Simulation summary

## underdense amorphous InGaZnO4 of density 4.75 g/cm³, Ga atom (bonded to 4 O; 3.82 Å from the defect) at interstitial H (charge -1; as H on metal; nearest metals In at 1.8 Å, Ga at 2.8 Å, In at 3.1 Å, In at 3.1 Å and Zn at 3.2 Å)
LAK on r2SCAN geometries results
remark: such values missed their lab check; a learned potential made the glass; usually not the lowest form at this charge
⁷¹Ga quadrupole coupling constant (C_Q): -11.2 MHz